First-principles data

W(110) with adsorbed CCCHCO by rev-vdW-DF2 (remark: this method missed its lab check) => formation energy referenced to gas-phase CH4, H2O and H2 3.06 eV
dissociative electron ionisation of isolated W(C6H6)(CO)3 (products: W(CO)3, C6H6⁺, 2 e⁻) by PBE0-D3(BJ)//ωB97X-D3(BJ) (remark: not checked against measurements) => thermochemical onset at 0 K 12.36 eV
amorphous InGaZnO4 with a low mass density of 5.24 g cm⁻³, In atom (bonded to 5 O; 3.85 Å from the defect) at interstitial H (charge +1; as a hydroxyl; nearest metals Ga at 2.4 Å, Zn at 2.5 Å, In at 2.9 Å, Zn at 2.9 Å and Zn at 3.0 Å) by r²SCAN (remark: such values missed their lab check, which had only other elements; a learned potential made the glass; includes a lasting rearrangement of the glass) => indium-115 quadrupolar coupling C_Q 195 MHz, EFG tensor asymmetry 0.76
intermediate of the gas-phase ligand exchange MoH2Cp2 + AlH3 → MoH3Cp + AlH2Cp, singlet, with both the old and the new bonds by ωB97M-V//ωB97X-D3(BJ) (remark: not checked against measurements) => enthalpy change from the free reactants at 298 K 11.8 kJ/mol
amorphous SiO2 slab terminated by 4.1 F per nm², reaction F* + HfCl4 → Cl* + HfFCl3, 1.45 nm² cell, gas at 10 Pa by transition-state theory on r²SCAN+rVV10 (remark: this method missed its lab check on sticking probabilities; an unconfirmed saddle; one patch of a glass that a learned potential made; the slab has a lower form; with estimated vibrations) => log₁₀ of the net reaction rate per surface site (s⁻¹) at 150 °C, side reactions ignored -5.5, log₁₀ of the net reaction rate per surface site (s⁻¹) at 250 °C, side reactions ignored -4.6, log₁₀ of the net reaction rate per surface site (s⁻¹) at 350 °C, side reactions ignored -3.8, log₁₀ of the net reaction rate per surface site (s⁻¹) at 450 °C, side reactions ignored -3.3
layer-ordered wurtzite AlN with Sc on 50% of cation sites, all in every second (0001) cation layer, stress-free, Al24Sc24N48 cell, uniform polarization reversal through the layered hexagonal structure by PBEsol => c-axis spontaneous polarization, half the polarization change on switching 103.4 μC/cm²
the reaction CH3CO* → CH3C* + O* on Co(0001) by rev-vdW-DF2 (remark: this method missed its lab check) => forward activation barrier from the adsorbed reactant 0.64 eV
A-type lanthana, vacancy–nitrogen complex (VLa–NO), charge +1, spin 1/2, on the O site with 4 La at a mean 2.39 Å, about C1 symmetry, nucleus: La with 7 O at 2.36 to 2.67 Å, 3.93 Å from the atom with the most spin by r²SCAN on HSE06 geometries => net spin within the atom's Voronoi cell 0.006 electrons